- Mo5Ge3 (I4/mcm): r²SCAN density of states within about 0.4 eV of the Fermi level 0.609 states/eV per atom
- Sn3C2Ge (P3m1), (0001)-plane biaxial strain: -1.2%: GGA-PBEsol volume 19.2 Å³ per atom